{"formula": "CsK2TlBr6", "sg": "R3", "xc": "r2SCAN+rVV10", "electron mass (in the ab plane) [m_e]": 1.8, "electron mass (along c) [m_e]": 1.7}
{"formula": "Sr-Au-Sn compound Sr6AuSn2", "sg": "P21/c, #14", "xc": "r2SCAN", "formation energy [eV per atom]": -0.6}
{"formula": "Ca2TeI2", "sg": "P-3m1, #164", "xc": "r2SCAN+rVV10", "nearest neighbours (Ca–I) [Å]": 3.13, "nearest neighbours (Ca–Te) [Å]": 3.18}
{"formula": "Zr-Co-Pd-Zn compound ZrCoPdZn", "sg": "F-43m, #216", "xc": "r2SCAN", "states at the Fermi level per eV per atom of its element (Zr 4d)": 0.65, "states at the Fermi level per eV per atom of its element (Co 3d)": 0.24, "states at the Fermi level per eV per atom of its element (Pd 4d)": 0.15, "states at the Fermi level per eV per atom of its element (Zn 3d)": 0.009}
{"formula": "magnesium telluride (MgTe)", "sg": "I4/m, #87", "xc": "r2SCAN+rVV10 shifted to the HSE06 gap", "refractive index at long wavelengths": 2.13, "electronic permittivity": 4.55, "refractive index at 589 nm": 2.26, "birefringence at long wavelengths": 0.000, "birefringence at 589 nm": 0.001, "Abbe number": 12}
{"formula": "K3AgCu2Br8", "sg": "P-3m1", "xc": "r2SCAN+U+rVV10", "nearest neighbours (Cu–Br) [Å]": 2.28, "nearest neighbours (Ag–Br) [Å]": 2.69, "nearest neighbours (K–Br) [Å]": 3.11}
{"formula": "manganese titanium selenide (Mn2TiSe3)", "sg": "Pm, #6", "xc": "r2SCAN+rVV10", "mean Bader basin volume (Mn) [Å³]": 13.2, "mean Bader basin volume (Ti) [Å³]": 11.2, "mean Bader basin volume (Se) [Å³]": 28.0}
{"formula": "rubidium cadmium tin phosphide (Rb2Cd3SnP4)", "sg": "Cm, #8", "case": "119Sn Mössbauer spectrum", "xc": "r2SCAN+rVV10", "isomer shift against CaSnO3 or SnO2 (Sn) [mm/s]": 1.69, "quadrupole splitting (Sn) [mm/s]": 0.66, "field gradient Vzz (Sn) [×10²¹ V/m²]": -7.24, "field gradient's asymmetry (Sn)": 0.76}